{"formula": "amorphous In-Ga-Zn oxide (In:Ga:Zn = 1:3:2)", "case": "Ga atom (bonded to 4 O; 3.84 Å from the defect) at interstitial H (charge -1; as a hydroxyl; nearest metals Ga at 2.3 Å, Zn at 2.6 Å, Ga at 2.7 Å, Zn at 2.9 Å and Zn at 3.3 Å)", "xc": "HSE06 on r²SCAN geometries", "remark": "such values missed their lab check; a learned potential made the glass; metals trap two of the electrons, and in HSE06 such forms are almost never as stable as charge +1", "quadrupole coupling C_Q of ⁷¹Ga [MHz]": 10.1}